RPBE//rev-vdW-DF2 gives the reaction HI* → H* + I* on Si-terminated NbSi2(10-12) precovered with 5.2 I per nm² (1.53 nm² cell) (remark: the surface itself rearranges; any barrier to entering the layer is left out; the saddle is mainly another motion than the bond's breaking) an apparent activation energy relative to the gas-phase reactant of 0.25 eV.
rev-vdW-DF2 predicts that TaI5* scission to TaI4* + I* on Si-terminated TaSi2 (10-12) precovered by 6.5 I nm⁻² (surface cell area 1.53 nm²) (remark: this method missed its lab check on clean surfaces' barriers; the surface itself rearranges; the search may have missed a lower arrangement of the layer; the barrier may be too low, as DFT didn't follow the whole path) has an apparent activation energy relative to the gas-phase reactant of 0.51 eV.
optB88-vdW//rev-vdW-DF2 gives the conversion of adsorbed BH3 to adsorbed BH2 plus adsorbed hydrogen on Rh(211) covered beforehand by 1.7 hfac per nm² (1.78 nm² cell, hfac: hexafluoroacetylacetonate) (remark: the same calculation in rev-vdW-DF2 missed its lab check on clean surfaces' barriers; the layer has a lower arrangement that the search missed; the search may have missed a lower arrangement of the layer; any barrier to entering the layer is left out) an apparent activation energy relative to the gas-phase reactant of -2.26 eV.
rev-vdW-DF2 gives the reaction Co(CO)3(NO)* → Co(CO)2(NO)* + CO* on the Al/Co termination of CoAl(110) precovered by CH3CH(CH2)CH3 at 2.2 per nm² (surface cell area 0.91 nm²) (remark: this method missed its lab check on clean surfaces' barriers; any barrier to entering the layer is left out; the saddle is mainly another motion than the bond's breaking) an apparent activation energy relative to the gas-phase reactant of -2.89 eV.